{"formula": "gaseous CaH⁻", "case": "singlet, anion of: calcium monohydride", "xc": "ωB97X-D3(BJ)", "Ca partial atomic charge (Hirshfeld) [e]": -0.61, "H partial atomic charge (Hirshfeld) [e]": -0.39}
{"formula": "gaseous CaI⁻", "case": "singlet, anion of: calcium monoiodide", "xc": "ωB97X-D3(BJ)", "Ca partial atomic charge (Hirshfeld) [e]": -0.47, "I partial atomic charge (Hirshfeld) [e]": -0.53}
{"formula": "gaseous CaF", "case": "name: calcium monofluoride", "xc": "ωB97X-D3(BJ)", "Ca partial atomic charge (Hirshfeld) [e]": 0.47, "F partial atomic charge (Hirshfeld) [e]": -0.47, "Hirshfeld spin on Ca": 0.99, "Hirshfeld spin on F": 0.01}
{"formula": "gaseous Ca(OH)2", "case": "name: dihydroxocalcium", "xc": "ωB97X-D3(BJ)", "Ca partial atomic charge (Hirshfeld) [e]": 0.90, "Hirshfeld partial charge of each hydroxide ligand [e]": -0.45}
{"formula": "gaseous CaO⁻", "case": "doublet, anion of: calcium monoxide", "xc": "ωB97X-D3(BJ)", "Ca partial atomic charge (Hirshfeld) [e]": -0.13, "O partial atomic charge (Hirshfeld) [e]": -0.87, "Hirshfeld spin on Ca": 0.99, "Hirshfeld spin on O": 0.01}
{"formula": "gaseous Ca(O2CH)2⁺", "case": "doublet, rearranged, cation of: bis(formato)calcium", "xc": "ωB97X-D3(BJ)", "Ca partial atomic charge (Hirshfeld) [e]": 1.08, "Hirshfeld spin on Ca": 0.00}
{"formula": "gaseous Ca(allyl)2⁻", "case": "doublet, anion of: bis(allyl)calcium", "xc": "ωB97X-D3(BJ)", "Ca partial atomic charge (Hirshfeld) [e]": 0.01, "Hirshfeld charge on each allyl ligand [e]": -0.51, "Hirshfeld spin on Ca": 0.87, "Hirshfeld spin population on each allyl ligand": 0.07}